DFT results

- oxygen vacancy near the SiO2/Si(111) interface, 2-coordinated site (all Si) in amorphous SiO2, 2.5 Å away from interface 2: HISS (remark: one site in one model; shallow levels aren't counted) stable charge q for EV ≤ EF ≤ EC of Si 0.00 e